With vdW-DF2, we obtain for cubic carbon diselenide [Pa-3, #205] (1.5 GPa) a lowest optical-branch frequency at the BZ center (negative for an imaginary mode) of 30.24 cm⁻¹.